First-principles data

gaseous ZnCl(NEtMe), name: chloro(ethylmethylamido)zinc by PBE0-D3(BJ)//ωB97X-D3(BJ) (remark: not checked against measurements) → VIE 7.84 eV, first adiabatic ionization energy 7.64 eV, EA_ad 0.54 eV, VDE (anion) 1.86 eV
gaseous AlMe2(OAc), name: (acetato)dimethylaluminium by ωB97M-V//ωB97X-D3(BJ) (remark: not checked against measurements) → VIE 9.72 eV, first adiabatic ionization energy 8.85 eV
gaseous NEt2, name: diethylaminyl radical by B2GP-PLYP-D3(BJ)//ωB97X-D3(BJ) (remark: not checked against measurements) → VIE 9.31 eV, adiabatic ionisation energy to the rearranged cation 5.07 eV, VEA 0.49 eV, VDE (anion) 0.78 eV
gaseous InMe2(nPr), name: dimethyl(propyl)indium by PBE0-D3(BJ)//ωB97X-D3(BJ) (remark: not checked against measurements) → VIE 8.35 eV, first adiabatic ionization energy 7.39 eV, EA_ad 0.26 eV, VDE (anion) 0.97 eV
gaseous SeOF2, name: difluorooxoselenium by B2GP-PLYP-D3(BJ)//ωB97X-D3(BJ) (remark: not checked against measurements) → VIE 12.44 eV, first adiabatic ionization energy 11.97 eV, VEA -0.03 eV, VDE (anion) 3.58 eV
gaseous TiCl2(NH3), name: amminedichlorotitanium by ωB97M-V//ωB97X-D3(BJ) (remark: not checked against measurements) → VIE 7.19 eV, first adiabatic ionization energy 6.88 eV
gaseous Ru(CO)(PH3), name: carbonyl(phosphine)ruthenium by PBE0-D3(BJ)//ωB97X-D3(BJ) (remark: not checked against measurements; a ground state's spin is unsure) → VIE 7.00 eV, first adiabatic ionization energy 6.59 eV, VEA 0.78 eV, EA_ad 0.91 eV
gaseous V(OMe)3, name: trimethoxovanadium by B2GP-PLYP-D3(BJ)//ωB97X-D3(BJ) (remark: not checked against measurements) → VIE 7.01 eV, first adiabatic ionization energy 6.22 eV, EA_ad 0.67 eV, VDE (anion) 1.52 eV